Formula; Symmetry; Case; Method; Remark; Result
rhombohedral CsGeCl3; R3m; -; SCAN; doubtful: it includes the strain energy of another functional's geometry; formation energy from the elements -1.56 eV per atom
Sn4GeSeTe4; R3m; (11-20) slab, 6.5 Å thick film; PBEsol; -; electron affinity (EA) 4.21 eV
Al5P4As; I-4; (100) slab, 17.4 Å thick film; PBE+D3(BJ); -; electron affinity (EA) 4.62 eV
NbS2I2; -; free-standing 2D crystal; HSE06@PBE; -; "theoretical maximum bandgap in the neighbourhood of the Fermi energy 2.372 eV; theoretical HOMO-LUMO gap 2.372 eV"
WTaN2; P-6m2; neutral N vacancy, 36-atom cell; r2SCAN; -; density of electronic states g(E) within roughly 0.4 eV on either side of the Fermi level 0.287 states/eV per atom
W4S7Te; Cm; free-standing 2D crystal, 2-layer; HSE06@PBE; doubtful; IP 5.81 eV
4Hc-TaSe2; P63mc; P substituting for Se (site 2 of 4), 1 in 24; PBE+D3(BJ); -; "lattice parameter along the a axis 3.426 Å; lattice parameter c 24.58 Å; mean distance between the dopant and its 3 nearest neighbours 2.462 Å; change in average atomic volume -0.935 %"
cubic ReO3; Pm-3m; substitutional W impurity at the Re site, site fraction 1/8; RPBE; doubtful: the k-mesh, or the interpolation on it, may be too coarse; density of electronic states g(E) within roughly 0.4 eV on either side of the Fermi level 0.233 states/eV per atom